Simulation summary

ThRhP [I41md, no. 109], element: Rh by r2SCAN, with a core hole => mean Rh 3d5/2 core-level binding energy from core-hole calculations 307.11 eV, range of Rh 3d5/2 core-level binding energies across sites 0.00 eV
Rh2TlP2 [I4/mmm], element: Rh by r2SCAN, with a core hole => mean Rh 3d5/2 core-level binding energy from core-hole calculations 308.03 eV, range of Rh 3d5/2 core-level binding energies across sites 0.00 eV